1. YBaLiS₃ [Cmcm]: r²SCAN calculated band gap 2.25 eV